[r2SCAN] YMnTi₂O₆ (P4₂/nmc, No. 137): shear modulus = 88 GPa, Young's modulus = 232 GPa
[r2SCAN] ThCu₄Cd (F4̄3m, No. 216): shear modulus = 47 GPa, Young's modulus = 124 GPa
[r2SCAN] NiAg27In4 (Pm-3m): shear modulus = 29 GPa, Young's modulus = 80 GPa
[r2SCAN] ScRh₃Ge₂ (P6₃/mmc, No. 194): shear modulus = 69 GPa, Young's modulus = 184 GPa
[r2SCAN] WB₂O₆ (Pmn2₁, No. 31): shear modulus = 27 GPa, Young's modulus = 59 GPa
[r2SCAN] V₃B₄ (Immm, No. 71): shear modulus = 249 GPa, Young's modulus = 583 GPa
[r²SCAN+rVV10] CsNi₃In₅ (P6/mmm, No. 191): shear modulus = 24 GPa, Young's modulus = 59 GPa
[r2SCAN] NiHf₃S₆ (I4₁/amd, No. 141): shear modulus = 40 GPa, Young's modulus = 104 GPa
[r2SCAN] barium platinate (Pnma, No. 62): shear modulus = 39 GPa, Young's modulus = 100 GPa
[r2SCAN] Be₂GeSiAs₄ (I4̄, No. 82): shear modulus = 61 GPa, Young's modulus = 142 GPa
[r2SCAN] K₂TaNbO₆ (P1̄, No. 2): shear modulus = 23 GPa, Young's modulus = 59 GPa
[r²SCAN+rVV10] Li₄Hg₂₉Mn₂Se₃₂ (Cmm2, No. 35): shear modulus = 12 GPa, Young's modulus = 32 GPa